fluorite-type CoSi2 (Fm-3m), -1% [110] uniaxial strain
functional: GGA-PBEsol
minimum optical phonon frequency ω_min at the Γ point (imaginary modes negative): 335.8 cm^-1
e-ph coupling constant: 0.377
electron mean free path (EMFP) at room temperature: 10.86 nm

rhombohedral HfVMoC2 (hafnium vanadium molybdenum carbide) (R3m)
functional: PET-OMat-S (machine-learned potential)
minimum optical phonon frequency ω_min at the Γ point (imaginary modes negative): 105.9 cm^-1